First-principles data

Within GGA-PBE, Pb2GeSiO8 (Pmmm) is found to have an energy of formation of -1.1 eV/atom.
Within PET-OMat-S (machine-learned potential), Pt3PdGeSi3 (Pm) is found to have an energy of formation of -0.6 eV/atom.
Within SevenNet-l3i5 (machine-learned potential), Ti6CP5 (P2/m) is found to have an energy of formation of -1.1 eV/atom.
LaNiGe2O7 (Cmme) was studied in PBE+U, where its energy of formation equals -2.3 eV/atom.
A sheet of BiSb3Se6 was studied in GGA-PBE, where its energy of formation equals -0.3 eV/atom.
Within PBE+rVV10L, LiInSn (P6_3/mmc) (remark: doubtful: it includes the strain energy of another functional's geometry) is found to have an energy of formation of -0.2 eV/atom.
Si2CGe (R3m) was studied in GGA-PBEsol, where its energy of formation equals 0.4 eV/atom.
ScAgF4 (R-3m) was studied in PET-MAD-S 1.6+D3(BJ) (machine-learned potential), where its energy of formation equals -3.2 eV/atom.
Within GGA-PBEsol, WTeO6 (P2_1) is found to have an energy of formation of -1.5 eV/atom.
Within PET-OMat-S (machine-learned potential), HfZr2VN4 (C2/m) is found to have an energy of formation of -1.6 eV/atom.
PtCoGeSi (P2_1/m) was studied in MACE-MPA-0 (machine-learned potential), where its energy of formation equals -0.5 eV/atom.
Within GGA-PBEsol, ordered CdS0.25Se0.75 (Pm) is found to have an energy of formation of -0.6 eV/atom.
Within GGA-PBEsol, Zr2GeSiO8 (I-4) (remark: doubtful: it includes the strain energy of another functional's geometry) is found to have an energy of formation of -2.9 eV/atom.
SiC (Pmma) was studied in PET-OMAD-S (machine-learned potential) (remark: doubtful: it relaxed to a cell whose proportions differ from the given one's by over 8%), where its energy of formation equals 0.5 eV/atom. In experiments on SiC (phase not stated), the formation enthalpy is -65.3 kJ/mol (298 K).
Within GGA-PBE, ordered Mg0.25Zn0.75Se (Pm-3m) is found to have an energy of formation of -0.6 eV/atom.
Within GGA-PBEsol, In3GaSb2As2 (Pmm2) is found to have an energy of formation of -0.1 eV/atom.
Within PET-OMat-S+D3(BJ) (machine-learned potential), Li7VAs4 (C2/c) is found to have an energy of formation of -0.7 eV/atom.
W2IrNi (Pmmm) was studied in SevenNet-l3i5 (machine-learned potential) (remark: doubtful: it relaxed to a cell whose proportions differ from the given one's by over 8%), where its energy of formation equals -0.2 eV/atom.
Within PBE+U, Mn3Cu3O8 (R-3m) is found to have an energy of formation of -1.5 eV/atom.
Within PBE+U, VNb2O7 (Cm) is found to have an energy of formation of -2.9 eV/atom.
Within DFT-LDA, Pb3Si7 (R3m) (remark: doubtful: it includes the strain energy of another functional's geometry) is found to have an energy of formation of 0.3 eV/atom.
ordered ZnS0.125Se0.5Te0.375 (P3m1) was studied in DFT-LDA (remark: doubtful: it includes the strain energy of another functional's geometry), where its energy of formation equals -0.4 eV/atom.
δ-TaN (Fm-3m) was studied in GGA-PBEsol, where its energy of formation equals -1.0 eV/atom. In the lab, TaN (hexagonal) shows a formation enthalpy of -251 kJ/mol (298 K).
Within MACE-MPA-0 (machine-learned potential), Ba2SbTaO6 (R-3) is found to have an energy of formation of -2.7 eV/atom.
Within MACE-MPA-0 (machine-learned potential), NbCrCSi (Pmm2) is found to have an energy of formation of -0.1 eV/atom.
Within PW91, BaSrHfSnO6 (F-43m) (remark: doubtful: it includes the strain energy of another functional's geometry) is found to have an energy of formation of -3.0 eV/atom.
HfMoO5 (I4mm) was studied in GGA-PBEsol, where its energy of formation equals -2.5 eV/atom.
Cs2LiMnF6 (Fm-3m) was studied in GGA-PBEsol, where its energy of formation equals -2.7 eV/atom.
Within optB88-vdW, AsGaSe2Te (R3m) (remark: doubtful: it includes the strain energy of another functional's geometry) is found to have an energy of formation of -0.2 eV/atom.
Within PET-OMat-S (machine-learned potential), In2AlP3 (P-3m1) is found to have an energy of formation of -0.1 eV/atom.
Cr3S4-type Co3Se4 was studied in WC (remark: doubtful: it includes the strain energy of another functional's geometry), where its energy of formation equals -0.2 eV/atom. In experiments on Co0.75Se (alloy, γ), the formation enthalpy is -71.4 kJ/mol, or -0.423 eV/atom (873 K result recalculated to 298 K with estimated heat capacity, isopiestic vapour pressure).
Within PBEsol+SOC, AuPdZn2 (Fm-3m) (remark: doubtful: it includes the strain energy of another functional's geometry) is found to have an energy of formation of -0.4 eV/atom.